DFT results

[HSEsol] Mg7In (space group Fm-3m), point defect Pb_In, 1/8 substitution: density of states within about 0.4 eV of the Fermi level = 0.358 states/eV per atom
[SevenNet-0 (machine-learned potential)] VCr3Rh20 (space group Fmm2): transverse speed of sound in a polycrystal = 2.140 km/s, elastic Debye temperature = 299.3 K
[PET-OMat-S (machine-learned potential)] Y3In3Se5S (space group Cm): bulk modulus = 33 GPa
[HSEsol] Pb5S2SeTe2 (space group Imm2), (010) surface, 6.2 Å film: ionization potential = 4.78 eV